Computed values

orthorhombic In<sub>2</sub>GaAs<sub>3</sub> (space group Imm2), using the In<sub>2</sub>GaP<sub>3</sub> cell parameters by PET-MAD-S 1.6 (machine-learned potential) → lowest optical phonon at the zone centre (negative if imaginary) 45.90 cm⁻¹
Au3Cu3In2Sn (space group P3m1) by SevenNet-0 (machine-learned potential) (remark: doubtful: it relaxed to a cell whose proportions differ from the given one's by over 8%) → bulk modulus 69 GPa
monoclinic Hf<sub>2</sub>SiN<sub>4</sub> (space group Pm) by PW91 → calculated band gap 2.27 eV
beta-silicon nitride by r2SCAN → calculated band gap 4.97 eV; vs experiment: Si3N4 (amorphous): band gap = 5.0 eV (298 K)
monoclinic Co<sub>10</sub>Rh<sub>5</sub>Ni (space group Pm) by PBEsol → volume 11.6 Å³/atom
orthorhombic barium germanate (BaGeO<sub>3</sub>) (space group P2<sub>1</sub>2<sub>1</sub>2<sub>1</sub>) by rigid-ion Morse (force field) → volume 17.6 Å³/atom
monoclinic GaInB<sub>2</sub>N<sub>4</sub> (space group Cm) by PBEsol → density 5.858 g/cm³, mean distance to the nearest neighbour 1.701 Å, lattice constant a 10.76 Å, lattice constant b 2.913 Å, lattice constant c 5.247 Å, β of the conventional cell 115.3 °
orthorhombic ZnSb (space group Pbca), +1% uniaxial strain along [100] by PBEsol → energy relative to the unstrained cell 0.569 meV/atom, uniaxial stress, positive in tension 0.758 GPa
orthorhombic bismuth selenide (Bi<sub>2</sub>Se<sub>3</sub>) (space group Pnma), biaxially strained by +2% in the (100) plane, cell otherwise fixed by GFN1-xTB (tight binding) → energy relative to the unstrained cell 9.278 meV/atom, mean in-plane stress, positive in tension 2.795 GPa
trigonal W<sub>2</sub>SeTe<sub>3</sub> (space group P3m1) by rev-vdW-DF2 → lattice constant a 3.475 Å, lattice constant c 13.86 Å, density 9.502 g/cm³, mean distance to the nearest neighbour 2.677 Å, shortest distance from Te to its first shell of neighbours 2.726 Å, longest distance from Te to its first shell of neighbours 2.735 Å
vacancy-ordered double perovskite Cs2PtCl6 (space group Fm-3m), +1% uniaxial strain along [111] by SCAN → hole mass (harmonic mean over directions) 3.535 m_e, energy relative to the unstrained cell 0.131 meV/atom, uniaxial stress, positive in tension 0.257 GPa
monoclinic Ni<sub>3</sub>Te<sub>2</sub> (space group P2<sub>1</sub>/m), -0.5% biaxial strain parallel to (001) by PBEsol → density of states within about 0.2 eV of the Fermi level 0.812 states/eV per atom, energy relative to the unstrained cell 0.519 meV/atom, mean in-plane stress, positive in tension -0.858 GPa